According to DFT-r2SCAN, glassy (Ta2O5)0.449(HfO2)0.29(TiO2)0.261 (remark: a learned potential made the glass) has an ε_s of 20.3.

At the DFT-r2SCAN level, glassy (SnO2)0.675(Al2O3)0.252(In2O3)0.073 (remark: a learned potential made the glass) shows an ε_s of 12.9.

At the DFT-r2SCAN level, amorphous Ge27Se73 (remark: a learned potential made the glass) shows an ε_s of 7.71.

According to DFT-r2SCAN, amorphous Ge50S21Se16Te13 (remark: a learned potential made the glass) has an ε_s of 22.4.

According to DFT-r2SCAN, glassy (SiO2)0.82(La2O3)0.06(MgO)0.087(K2O)0.033 (remark: a learned potential made the glass) has an ε_s of 6.76.

At the DFT-r2SCAN level, glassy (In2O3)0.575(SiO2)0.425 (remark: a learned potential made the glass) shows an ε_s of 12.8.

According to DFT-r2SCAN, glassy (SiO2)0.817(Y2O3)0.183 (remark: a learned potential made the glass) has an ε_s of 7.81.

According to DFT-r2SCAN, amorphous In64Zn28Hf8 oxide (remark: a learned potential made the glass) has an ε_s of 15.1.